Computed values

Q: What does PBEsol with spin–orbit coupling + Landauer transport give for Cl at the Σ3 (112)[1-10] symmetric tilt grain boundary (coherent twin) in bcc W (substituting for W, 8.13 solute atoms per nm²) (remark: the same calculation in r2SCAN missed its lab check on pure metals' clean boundaries; the solute changed the boundary's structure; may not be converged)?
A: The RA_doped − RA_clean is 1.01 fΩ m², the resistance-area product is 2.20 fΩ m², the electron reflection coefficient R (mean) is 63.2 % and the conductance per area from the Landauer formula is 0.2873 ×10¹⁵ S/m².

Task: estimate the LAK + Landauer transport result for Ag at the Σ11 (332)[1-10] symmetric tilt grain boundary in bcc Mo (substituting for Mo, 4.3 solute atoms per nm²) (remark: the same calculation in r2SCAN missed its lab check on pure metals' clean boundaries; may not be converged).
Answer: RA_doped − RA_clean 0.32 fΩ m², resistance-area product 1.28 fΩ m², electron reflection coefficient R (mean) 59.6 % and conductance per area from the Landauer formula 0.4667 ×10¹⁵ S/m²

Q: What does r²SCAN + Landauer transport give for ruthenium at the (001) twist boundary (Σ5) of fcc iridium (substitutional at Ir site, 1.35 solute atoms/nm²) (remark: this method missed its lab check on pure metals' clean boundaries; may not be converged)?
A: The RA_doped − RA_clean is 0.015 fΩ m², the resistance-area product is 0.619 fΩ m², the electron reflection coefficient R (mean) is 55.6 % and the conductance per area from the Landauer formula is 0.8992 ×10¹⁵ S/m².